{"formula": "Hf2LaRbO6", "sg": "P4/mmm", "xc": "DFT-PBEsol", "density [g/cm³]": 8.211, "mean distance to the nearest neighbour [Å]": 2.204, "lattice constant a [Å]": 4.080, "lattice constant c [Å]": 8.227, "mean distance from the Hf site to its 6 nearest neighbours [Å]": 2.059}
{"formula": "MoReSe4", "case": "sheet, +2.25% uniaxial strain along a shortest lattice vector, other dimensions held", "xc": "rev-vdW-DF2", "density of states within about 0.2 eV of the Fermi level [states/eV per atom]": 0.538, "energy relative to the unstrained cell [meV/atom]": 4.446, "uniaxial stress, positive in tension [N/m]": 1.796}